Computed values

| Compound | Space group | Case | Functional | Remark | Result |
|---|---|---|---|---|---|
| cubic boron nitride | F-43m | Rh_B center | HSE06 | - | emission FWHM at 300 K for hole capture in charge state -1 0.57 eV |
| wurtzite Al₀.₇₅Sc₀.₂₅N co-doped with Hf on 2.08% of cation sites and C on 2.08% of anion sites | - | cell relaxed to zero stress, single Al₃₅Sc₁₂HfCN₄₇ SQS, all units switched together via the layered hexagonal phase | r2SCAN | the same calculation in r2SCAN+rVV10 missed its lab check; real films switch at far lower fields | intrinsic coercive field from the maximum slope of the switching path, forward 16.4 MV/cm; intrinsic coercive field from the maximum slope of the switching path, backward 16.9 MV/cm |
| amorphous multicomponent oxide with In, Ga and Zn cations in a mole ratio of 4:1:1 | - | O atom (bonded to 4 In at 2.01 to 2.55 Å), sample 7, generated by quenching, no defect introduced | r2SCAN with semicore states | such values missed their lab check; a learned potential made the glass | C_Q(¹⁷O) 3.72 MHz |
| Ir in place of one Ti atom 2.2 Å below the Ti(0001) surface | - | - | r2SCAN+rVV10 on rescaled rev-vdW-DF2 geometries | the same calculation in rev-vdW-DF2 missed its lab check on pure metals; magnetic, but relaxed without spin | substitutional formation energy E_form (Ir supplied by solid iridium, Ti removed to solid titanium) -1.52 eV; segregation energy E_seg with respect to the same type of site at a depth of 4.5 Å (negative if this site is favoured) 0.03 eV |
| WF₆ on the α-cristobalite SiO₂(101) facet with 4.9 OCH₃ moieties per nm² | - | 0.61 intact molecules per nm² | HSE06-D3//r2SCAN+rVV10 | not checked against measurements | electronic adsorption energy ΔE_ads, exothermic negative -0.36 eV |
| uncoated RuAl(110) substrate | - | ordered monolayer of the phosphonic acid C11H23O3P (R-PO(OH)2 → RPO3H* + ½ H2, R = undec-10-enyl) | rev-vdW-DF2 | this kind of calculation missed its lab check; r2SCAN+rVV10's magnetism here may be an artefact | grafting density that minimizes the energy per molecule (candidates 3.19 and 3.99) 3.19 molecules/nm² |
| amorphous multicomponent oxide with In, Ga and Zn cations in a mole ratio of 3:2:1 | - | Ga atom (bonded to 5 O; 3.39 Å from the defect) at an O vacancy (charge 0; the missing O was bonded to 1 In and 2 Ga; nearest metals Ga at 1.5 Å, In at 1.9 Å, Ga at 2.2 Å, Ga at 3.4 Å and Ga at 3.5 Å) | LAK on r2SCAN geometries | such values missed their lab check; a learned potential made the glass; the sign means little, as η is near 1 | nuclear quadrupole coupling constant C_Q of ⁷¹Ga 17.1 MHz |
| reaction Rh(cod)Cp(g) + 5/18 (CH3)3CNH2(g) → Rh(s) + cod(g) + 35/18 CH3CCH(g) + 5/18 HCN(g) | - | cod: 1,5-cyclooctadiene | r2SCAN+rVV10//rev-vdW-DF2 | this method missed its lab check, putting depositions too far uphill | electronic energy of reaction 4.10 eV; Gibbs free energy change at 200 °C for gaseous reactants and products each at 1 bar 2.07 eV; Gibbs free energy change at 300 °C for gaseous reactants and products each at 1 bar 1.68 eV; Gibbs free energy change at 400 °C for gaseous reactants and products each at 1 bar 1.30 eV |
| 6-atom Sb cluster on the bare, p(2×2)-reconstructed Ge(100) surface with buckled dimers | - | adsorption only, no surface reaction | PBEsol | the same calculation in r2SCAN+rVV10 missed its lab check; may include a change of the surface itself | energy of the heaped or upright form relative to the flat-lying form 0.33 eV |
| MoCl₅ on pristine cubic (bixbyite) In₂O₃(111) | - | coverage 0.56 per nm², reacted: split into MoOCl3 (with O from the surface, on In and O) and 2 × Cl (on In), 2 Mo-Cl bonds opened | ωB97M-V//r2SCAN+rVV10 | not checked against measurements; other products may be lower | reactive chemisorption energy, gas-phase reference (negative = exothermic) -6.38 eV |
| amorphous Ga-Zn mixed oxide with a molar Ga-to-Zn ratio of 5:1 | - | Ga atom (neighbours O at 1.78, 1.86, 1.89 and 1.95 Å; nearest metal Zn at 3.11 Å; 4.55 Å from the defect) at an O vacancy (charge +1; the missing O was bonded to 3 Ga; nearest metals Ga at 1.5 Å, Ga at 1.7 Å, Ga at 3.0 Å, Ga at 3.2 Å and Ga at 3.6 Å) | LAK on r2SCAN geometries | a learned potential made the glass; this form is never the stable one in HSE06 | s-projected atomic spin population (PAW sphere) 0.001 electrons; l = 1 projected spin population in the atom's PAW augmentation sphere 0.002 electrons; d-orbital spin population in the atom's PAW sphere 0.001 electrons |
| hexagonal molybdenum monocarbide | P-6m2 | Fe impurity, chemical-potential range limited by precipitation of the pure elements or by vacancies forming spontaneously, without other compounds as competing phases | optB86b-vdW on r2SCAN geometries | not checked against measurements | activation energy for interstitial diffusion at equilibrium under Mo-rich conditions, referenced to the most stable site 5.30 eV; activation energy for interstitial diffusion at equilibrium under C-rich conditions, referenced to the most stable site 5.75 eV |